First-principles data

r2SCAN run on CaIr₂Sb₂ in P4/nmm, #129 (remark: metallic, and in good metals electrons carry most of the heat) finished: bulk/shear modulus ratio = 4.06, longitudinal speed of sound = 4.03 km s⁻¹, transverse acoustic velocity = 1.74 km s⁻¹, mean sound velocity vm = 1.96 km s⁻¹, Debye temp. = 211 K, κ_min = 0.54 W m-1 K-1